Calculated properties

| compound | symmetry | system | functional | remark | result |
|---|---|---|---|---|---|
| NiSi2 | Fm-3m | cubic fluorite phase, [110] tensile loading, zero lateral and shear stresses | RPBE | - | true axial stress σ_t under 15% tensile strain 15.2 GPa |
| amorphous Ga-Zn-O with Ga:Zn = 5:1 | - | Ga atom (bonded to 4 O and 1 H; to 4 O without the defect; 1.79 Å from the defect) at an O vacancy holding one H (charge -1; as H on metal; the missing O was bonded to 3 Ga; nearest metals Ga at 1.8 Å, Ga at 1.8 Å, Ga at 2.5 Å, Ga at 3.4 Å and Ga at 3.7 Å) | r2SCAN | not checked against measurements; a learned potential made the glass; metals trap two of the electrons; without the cell's charged background, about 0.2 eV higher per unit of positive charge; with the core hole its sign may differ | initial-state gallium 1s core-electron binding energy minus its mean value in the film without defects 0.18 eV; ΔE_B(Ga 1s, initial state) with respect to the same site in the defect-free cell 0.30 eV |
| polar Pca2₁ ZrO2 with cation-site Sc and anion-site Cl fractions of 3.12% and 1.56% respectively | - | all stresses relaxed to zero, one SQS model Zr31ScO63Cl, homogeneous (not domain-wall) switching with polar and spacer layers swapped | PBEsol | not checked against measurements | energy offset of the reversed-polarization state from the starting state, without dopant migration 28.1 meV per formula unit; ferroelectric polarization P_s along c, half of the total reversal 2P_s 50.9 μC/cm2 |
| bare m-HfO2(-111) surface | - | surface O atom (bonded to Hf, and to W of the adsorbate; 1.2 Å above the adsorbate-free surface's top heavy atom) beside reacted WCl6 (split into Cl5W (on Hf and O) and Cl (on Hf)), 0.76 nm⁻² coverage | r²SCAN on r²SCAN+rVV10 geometries | other products may be lower; less sure, as electrons probably drifted into a level that the hole pulls down | Bader charge of O with the core hole (hole charge included) -0.64 e |
| V on Si's site near the interface of nitrided SiO2 on the polar faces of 4H-SiC | - | interface 1 of nitrided SiO2 on Si-face 4H-SiC (0001), 3.1 Å into the 4H-SiC | HISS | one site in one model | +1/0 CTL referenced to the 4H-SiC VBM 0.70 eV; 0/-1 CTL referenced to the 4H-SiC VBM 1.75 eV |
| amorphous In-Zn oxide (In:Zn = 5:1) | - | O atom (bonded to 3 In; 3.26 Å from the defect) at an O vacancy holding one H (charge +1; as H on metal; the missing O was bonded to 3 In; nearest metals In at 2.0 Å, In at 2.3 Å, In at 2.3 Å, Zn at 3.0 Å and In at 3.4 Å) | r2SCAN | such values missed their lab check; a learned potential made the glass | ¹⁷O NMR quadrupolar coupling parameter C_Q 4.64 MHz; EFG asymmetry parameter η 0.50 |
| H monomer on Ag(100) | - | - | r²SCAN+rVV10 | not checked against measurements | adsorption energy relative to the free atom (negative = bound) -2.137 eV |
| ScAl | Pm-3m | vacancy-assisted Fe migration, occupying the Al lattice site, associated with a missing Al atom | PBEsol on r²SCAN geometries | not checked against measurements; the whole cell distorts, so it may depend on the cell's size; an upper bound; activation energies built on it missed their lab check | barrier to long-range 3D migration 2.75 eV; highest saddle-point energy for solute jumps, relative to the most stable solute–vacancy pair 2.21 eV |
| zincblende InP | F-43m | antisite P on the In sublattice next to a Cd-for-In substitution (P_In–Cd_In), lowest-energy configuration for each charge state | DD-r²SCAN | - | trace of the relaxation volume tensor for q = -1, E_F at the VBM -12.2 Å^3; ΔV_rel (q = -1, E_F = E_C) -26.2 Å^3; (dE_f/dε_∥)_min over orientations, (001) biaxial strain, tension positive, q = -1, E_F = E_VBM 44 meV/%; max. slope of formation energy vs. (001) biaxial tensile strain across orientational variants of the defect, q = -1, E_F = VBM 52 meV/%; lowest slope of formation energy vs. tensile strain among defect orientations, uniaxial stress along [110], charge -1, Fermi level at the valence band maximum -10 meV/%; maximum strain derivative of the defect formation energy over orientations, uniaxial tension along [110], charge state -1, Fermi level at the VBM 59 meV/% |
| gaseous SnMe2Br | - | name: bromodimethyltin | binary-encounter-Bethe (BEB) theory on G0W0 levels//ωB97X-D3(BJ) | not checked against measurements | electron-impact total ionization cross section (TICS) at 70 eV 15.4 Å²; electron-impact total ionization cross section (TICS) at 100 eV 14.4 Å²; electron-impact total ionization cross section (TICS) at 200 eV 10.7 Å²; electron-impact total ionization cross section (TICS) at 500 eV 5.99 Å²; electron-impact total ionization cross section (TICS) at 1000 eV 3.56 Å² |
| F at the (10-13)[1-210] symmetric tilt grain boundary in hcp Ru | - | one solute atom per 0.67 nm² | PBEsol | only its sign in r2SCAN was checked against measurements | free-surface minus interface segregation energy per solute atom (Rice-Wang, negative = embrittling), with the most stable site on either fracture surface -4.21 eV |
| rutile GeO2 | P42/mnm | Tc-for-Ge substitution (Tc_Ge), charge 0, spin 3/2, about D2h symmetry, nucleus: Tc with 6 O at 1.97 to 1.98 Å, part of the defect and with the most spin | PBEsol on HSE06 geometries | - | net spin within the atom's Voronoi cell 2.194 electrons |
| the reaction Rh(MeCp)* + H* → Rh* + MeCpH* on Rh(100) | - | MeCpH: 1-methylcyclopentadiene | rev-vdW-DF2 | the saddle is only one stage's, and another may be higher; the barrier may be far too high, as the path may not begin at the reactant's lowest pose; DFT didn't follow the whole path | length of the breaking Rh-C bond in the transition state 2.23 Å; length of the forming C-H bond in the transition state 1.50 Å; rigid-slab imaginary frequency at the first-order saddle point, given as a positive number 771 cm⁻¹; Q_ads^TS (Bader, net) -0.12 e; ΔZPE‡ (forward) 0.00 eV |
| amorphous In-Ga-Zn oxide (In:Ga:Zn = 1:2:1) | - | O atom (neighbours Ga at 1.88 Å (which has 3 O), Zn at 1.89 Å (4 O), In at 2.12 Å (5 O); 3.48 Å from the defect) at an O vacancy holding one H (charge -1; as H on metal; the missing O was bonded to 1 In and 2 Ga; nearest metals Ga at 1.7 Å, Ga at 2.1 Å, Ga at 2.5 Å, In at 3.2 Å and In at 3.4 Å) | r2SCAN | not checked against measurements; a learned potential made the glass; metals trap two of the electrons, and in HSE06 such forms are almost never as stable as charge +1; includes a lasting rearrangement of the glass; without the cell's charged background, about 0.2 eV higher per unit of positive charge; with the core hole its sign may differ | initial-state oxygen 1s core-electron binding energy minus its mean value in the film without defects -0.76 eV; ΔE_B(O 1s, initial state) with respect to the same site in the defect-free cell -0.90 eV |
| MgO | Fm-3m | N-for-O substitution next to a F-for-O substitution (N_O–F_O), charge 0, atom: Mg with 1 N at 2.04 Å, 4 O at 2.04 to 2.13 Å and 1 F at 2.28 Å, 2.0 Å from the defect | r²SCAN ΔSCF | such values missed their lab check, which had only other elements; the frozen core may make Mg's shifts 10 to 20% too large | Mg 2p core-level shift relative to the perfect crystal -0.34 eV; initial-state component of the magnesium 2p XPS chemical shift, referenced to the defect-free host -0.25 eV; core-hole screening component of the magnesium 2p XPS chemical shift vs. the defect-free crystal -0.09 eV |
| gaseous SeMe(NHtBu) | - | name: (tert-butylamido)(methyl)selenium | binary-encounter-Bethe (BEB) theory on Hartree-Fock orbitals with an ωB97M-V threshold | not checked against measurements | electron-impact total ionization cross section (TICS) at 70 eV 19.9 Å²; electron-impact total ionization cross section (TICS) at 100 eV 19.2 Å²; electron-impact total ionization cross section (TICS) at 200 eV 15.0 Å²; electron-impact total ionization cross section (TICS) at 500 eV 8.72 Å²; electron-impact total ionization cross section (TICS) at 1000 eV 5.26 Å² |
| bilayer α-In2Se3-type Ga2Te3 with both fourfold sides at the interface, sliding from AcBbA BcCaB to AcBbA CaAbC stacking | - | atomic planes listed from the bottom, A/B/C for anions and a/b/c for cations | optB86b-vdW | not checked against measurements; rough, as the gap is nearly or fully closed; a layer's own planes slip at some shifts, so it may keep its form only by symmetry | change in the electrostatic potential step (top vacuum minus bottom vacuum) 35.5 mV; switchable P_2D (half the absolute change in vertical dipole per area) 0.157 pC/m |
| amorphous InGaZnO4 | - | O atom (bonded to 1 In, 1 Ga and 1 Zn; to 1 In, 1 Ga and 2 Zn without the defect; 3.23 Å from the defect) at an O vacancy with one H 2.7 Å away (charge -1; as H on metal; the missing O was bonded to 1 In and 2 Zn; the metals nearest to the vacant site are Zn at 1.2 Å, Zn at 1.8 Å, In at 2.3 Å, Ga at 2.9 Å and Ga at 2.9 Å) | HSE06 on r²SCAN geometries | such values missed their lab check; a learned potential made the glass; metals trap two of the electrons, and in HSE06 such forms are almost never as stable as charge +1 | ¹⁷O NMR quadrupolar coupling parameter C_Q 4.66 MHz |
| a-Al2SiO5 | - | reaction Al-O + H2 → Al-H + H-O of one molecule with one Al-O bond, at one 1.7 Å bond picked for a low transition state and for a low product, with the attacked Al bonded to 4 O, and the leaving O to 2 Al at an angle of 126° to the bond, in the product | r²SCAN+rVV10 | a learned potential made the glass; the attacked bond doesn't fully break | Bader charge on the attacked Al atom 2.48 e; leaving O Bader charge -1.52 e; atoms-in-molecules (AIM) net charge of the molecule's attacking hydrogen -0.76 e; net Bader charge on the transferring H 0.67 e |
| Au atom dissolved interstitially in amorphous W39Si23N38 | - | starting positions at the largest voids, after relaxation, mean over sites | PBEsol on r²SCAN geometries | not checked against measurements; a learned potential made the glass; the glass settled further at some sites | insertion energy relative to bulk Au 0.30 eV |
| CH3CH2I* → CH2CH2I* + H* on Cp-precovered Mo(110) (2.3 Cp/nm²) | - | supercell area of 1.75 nm² | r²SCAN+rVV10//rev-vdW-DF2 | the same calculation in rev-vdW-DF2 missed its lab check on clean surfaces' barriers; the clean surface's value is doubtful; the saddle is mainly another motion than the bond's breaking; the clean surface's cell may differ in width; further bonds break past the saddle | change in transition-state energy from the clean surface, with both energies relative to the gas 0.27 eV |
| H-terminated Si(001)-(2×1) under +3.0% in-plane strain | - | neutral Te atom on Si's site, 2.51 nm² supercell | RPBE//r²SCAN+rVV10 | r2SCAN+rVV10 missed its lab check | E_seg, 9th → 1st (outermost) layer (negative if favorable) 0.65 eV; ΔE(9→2), negative when favorable -0.46 eV; ΔE_seg (L9 → L3, trough site between dimer rows), <0 favourable -0.16 eV; energy of the atom in the third layer under a dimer row relative to the ninth layer 0.03 eV; energy change on moving the atom from the ninth to the fourth layer, between dimer rows -0.09 eV; ΔE(9→4) under a dimer row, negative when favorable 0.16 eV |
| gas-phase dissociative electron attachment e⁻ + Hnacnac → CH3NHCCHC(CH3)NCH3⁻ + CH3 | - | parent molecule: N,N'-dimethyl-2,4-pentanediimine (enamine) | CCSD(T)//ωB97X-D3(BJ) | not checked against measurements | thermochemical reaction threshold ΔE(0 K) 2.95 eV |
| cluster of 3 Zn atoms on adsorbate-free Ge(100) in the p(2×2) buckled-dimer reconstruction | - | not reacted with the substrate | rev-vdW-DF2 | the same calculation in r2SCAN+rVV10 missed its lab check; may include a change of the surface itself | total energy difference, heaped or upright configuration minus flat-lying configuration 0.61 eV |